Computed values

## beta-MgPd3 (Pm-3m), partner: Cu(001), face: (0 0 1)
DFT (r2SCAN) results
work of adhesion at the interface with Cu(001) calculated with the r2SCAN functional: 3.07 J/m^2
W$_{ad}$/W$_{coh}$ with Cu(001) (r2SCAN): 0.88

## cubic Ti$_3$TaN (Pm$\bar{3}$m)
DFT (r2SCAN) results
calculated VBM–CBM gap: 0.00 eV

## film of SnS$_2$(0001) (P$\bar{3}$m1) on MoS$_2$(0001) (P6$_3$/mmc)
r2SCAN+rVV10 results
W$_{sep}$: 0.267 J/m^2
shortest nearest-neighbour distance across the interface: 3.45 Å
interface dipole: -0.0387 eV

## GaAs0.125Sb0.875/AlAs on Al0.4375Ga0.5625As0.625Sb0.375(110)
HSE06 with spin–orbit coupling results
conduction band step from GaAs$_{0.125}$Sb$_{0.875}$ to AlAs: 0.0866 eV
valence band step from AlAs to GaAs$_{0.125}$Sb$_{0.875}$: 1.38 eV
calculated energy gap of GaAs$_{0.125}$Sb$_{0.875}$: 0.378 eV
calculated energy gap of AlAs: 1.85 eV

## CaF$_2$(111) (Fm$\bar{3}$m) grown on BaO$_2$(110) (I4/mmm), coincidence cell 3
r2SCAN+rVV10 with HSE06 band edges results
valence band step from BaO$_2$ to CaF$_2$: -3.97 eV
conduction band step from BaO$_2$ to CaF$_2$: 1.66 eV

## CaI$_2$(0001) (P$\bar{3}$m1) grown on ZrGeTe$_4$(010) (Cmc2$_1$)
r2SCAN+rVV10 with HSE06 band edges results
valence band step from ZrGeTe$_4$ to CaI$_2$: -2.14 eV
conduction band step from ZrGeTe$_4$ to CaI$_2$: 1.50 eV

## cubic Ba$_2$TiSnO$_6$ (Fm$\bar{3}$m)
hybrid DFT (HSE06) results
calculated VBM–CBM gap: 4.49 eV

## film of MoP(0001) (P$\bar{6}$m2) on Al$_2$O$_3$(0001) (R$\bar{3}$c), coincidence cell 2
r2SCAN+rVV10 results
shortest nearest-neighbour distance across the interface: 2.45 Å
interface dipole: 0.709 eV

## hexagonal W$_6$RuC$_7$ (P6$_3$/mmc)
DFT (r2SCAN) results
atomic volume: 10.3 Å3/atom

## tetragonal Mg$_4$HgAl$_2$Te$_4$Se$_4$ (I$\bar{4}$m2)
r2SCAN+rVV10 results
heat of formation: -0.92 eV atom⁻¹

## Fd-3m MgAl2O4(111) on C2/c BiO2(100)
r2SCAN+rVV10 results
W$_{sep}$: 2.52 J/m^2
shortest nearest-neighbour distance across the interface: 1.71 Å
interface dipole: -1.34 eV

## tetragonal ZrMoAl$_6$ (P4/mmm)
DFT-PBEsol results
atomic volume: 15.9 Å3/atom

## ZrC contact to InAs(001)
DFT (r2SCAN) results
interfacial energy γ: 0.445 J/m^2

## Fe$_2$O$_3$(0001) (R$\bar{3}$c) grown on Mg$_4$Ta$_2$O$_9$(0001) (P$\bar{3}$c1)
r2SCAN+rVV10 with HSE06 band edges results
valence band step from Mg$_4$Ta$_2$O$_9$ to Fe$_2$O$_3$: 1.40 eV
conduction band step from Mg$_4$Ta$_2$O$_9$ to Fe$_2$O$_3$: -1.05 eV

## Mg2TiIr2 (P-3m1)
DFT (r2SCAN) results
atomic volume: 17.6 Å3/atom

## film of PtS$_2$(0001) (P$\bar{3}$m1) on CdTe(111)B (F$\bar{4}$3m)
r2SCAN+rVV10 results
W$_{sep}$: 0.333 J/m^2
shortest nearest-neighbour distance across the interface: 2.66 Å
interface dipole: -0.149 eV

## Ni(001) on ZrO2(001) (tetragonal zirconia structure)
r2SCAN+rVV10 with HSE06 band edges results
electron Schottky barrier: 1.35 eV
measured: Ni on ZrO2: Schottky barrier for electrons = 3.2 eV (ALD film on (100) Si, internal photoemission)

## film of LaScO$_3$(111) (Pnma) on SnSe(100) (Pnma)
r2SCAN+rVV10 results
W$_{sep}$: 0.748 J/m^2
shortest nearest-neighbour distance across the interface: 2.14 Å
interface dipole: -1.81 eV

## film of BaF$_2$(110) (Fm$\bar{3}$m) on MgF$_2$(110) (P4$_2$/mnm)
r2SCAN+rVV10 results
W$_{sep}$: 0.516 J/m^2
shortest nearest-neighbour distance across the interface: 1.97 Å
interface dipole: -2.23 eV

## film of Pt(110) (Fm$\bar{3}$m) on RbHgF$_3$(110) (Pm$\bar{3}$m), coincidence cell 2
r2SCAN+rVV10 results
shortest nearest-neighbour distance across the interface: 2.02 Å
interface dipole: -0.390 eV

## film of NaBr(100) (Fm$\bar{3}$m) on Ba$_2$ZrO$_4$(001) (I4/mmm), coincidence cell 2
r2SCAN+rVV10 results
W$_{sep}$: 0.305 J/m^2
shortest nearest-neighbour distance across the interface: 2.30 Å
interface dipole: 0.461 eV

## PtTl deposited on HfO$_2$
r2SCAN with HSE06 band edges results
remark: a learned potential made the glass; doubtful
hole Schottky barrier: 3.63 eV

## film of Zr$_3$AlN(010) (Cmcm) on RuSi(110) (P2$_1$3)
r2SCAN+rVV10 results
shortest nearest-neighbour distance across the interface: 2.52 Å
interface dipole: -1.36 eV

## interface of In$_{0.375}$Ga$_{0.625}$As$_{0.4375}$Sb$_{0.5625}$ with AlAsSb (Sb fraction 0.875) on InAs(001)
HSE06 with spin–orbit coupling results
conduction band step from In$_{0.375}$Ga$_{0.625}$As$_{0.4375}$Sb$_{0.5625}$ to AlAs$_{0.125}$Sb$_{0.875}$: 0.889 eV
valence band step from AlAs$_{0.125}$Sb$_{0.875}$ to In$_{0.375}$Ga$_{0.625}$As$_{0.4375}$Sb$_{0.5625}$: 0.285 eV
calculated energy gap of In$_{0.375}$Ga$_{0.625}$As$_{0.4375}$Sb$_{0.5625}$: 0.323 eV
calculated energy gap of AlAs$_{0.125}$Sb$_{0.875}$: 1.50 eV

## Pt$_3$Ti deposited on HfO$_2$
r2SCAN with HSE06 band edges results
remark: a learned potential made the glass; doubtful
hole Schottky barrier: 3.29 eV

## Ag(111) (Fm$\bar{3}$m)/K$_2$Se(111) (Fm$\bar{3}$m) contact
r2SCAN+rVV10 with HSE06 band edges results
remark: this method failed a lab check: a barrier's change between two metals on one substrate
electron Schottky barrier: 0.953 eV
hole Schottky barrier: 2.01 eV

## ZnF$_2$(110) (P4$_2$/mnm) grown on MgSe$_2$(110) (Pa$\bar{3}$), coincidence cell 4
r2SCAN+rVV10 with HSE06 band edges results
valence band step from MgSe$_2$ to ZnF$_2$: -3.43 eV
conduction band step from MgSe$_2$ to ZnF$_2$: 0.0567 eV

## tetragonal PbMg$_2$O$_4$ (P4$_1$22), compare: structure
DFT-PBEsol results
GGA-PBEsol atomic volume: 12.30 Å3/atom
E$_f$ (PBEsol): -1.954 eV atom⁻¹

## Mn2Fe3Be (P63/mmc)
DFT (r2SCAN) results
ρ: 6.64 g/cm^3
E$_{hull}$ (compound itself excluded from the hull): 136 meV atom⁻¹
cohesive energy: 3.97 eV atom⁻¹
density of states at the Fermi level: 0.75 per eV per atom

## interface of HgCdTe (Hg fraction 0.6875) with Hg$_{0.1875}$Zn$_{0.5}$Cd$_{0.3125}$Te on CdTe(001)
HSE06 with spin–orbit coupling results
conduction band step from Hg$_{0.6875}$Cd$_{0.3125}$Te to Hg$_{0.1875}$Zn$_{0.5}$Cd$_{0.3125}$Te: 0.711 eV
valence band step from Hg$_{0.1875}$Zn$_{0.5}$Cd$_{0.3125}$Te to Hg$_{0.6875}$Cd$_{0.3125}$Te: 0.155 eV
calculated energy gap of Hg$_{0.6875}$Cd$_{0.3125}$Te: 0.105 eV
calculated energy gap of Hg$_{0.1875}$Zn$_{0.5}$Cd$_{0.3125}$Te: 0.972 eV

## film of AlSb(110) (F$\bar{4}$3m) on LaYO$_3$(001) (Pnma)
r2SCAN+rVV10 results
W$_{sep}$: 1.89 J/m^2
shortest nearest-neighbour distance across the interface: 1.79 Å

## AuGa$_2$ contact to GaAs(110)
r2SCAN with HSE06 band edges results
remark: this method failed a lab check: a barrier's change between two contacts on one III–V crystal; this method failed a lab check: a barrier's change between two nitrides or other such compounds on Si or Ge
electron Schottky barrier: 0.811 eV
hole Schottky barrier: 0.414 eV